Crystal	Method	C-H distance in the transition state (breaking bond) [Å]	Magnitude of the transition state's imaginary frequency (rigid slab) [cm-1]	Net Bader charge on the adsorbate in the transition state [e]	Zero-point correction to the forward barrier [eV]
*C2H4 → *CH2CH + *H over Ru(10-11)	rev-vdW-DF2	1.53	896	-0.46	-0.14